Cu2InAlS2Se2 in P1 by PET-OMAD-S+D3(BJ) (machine-learned potential) → formation energy -0.57 eV per atom
Sc4Ag2TlAl in R-3m, #166 by r2SCAN → volume 20.7 Å³ per atom
Ni2CoTaO6 in R3, #146 by PET-OMat-S (machine-learned potential) → lowest optical phonon at the zone centre (negative if imaginary) 138.1 cm⁻¹
Mg3HgS3Se in Amm2, #38, cell parameters taken from Cd3HgS3Se by HSE06 → electron effective mass 0.20 electron masses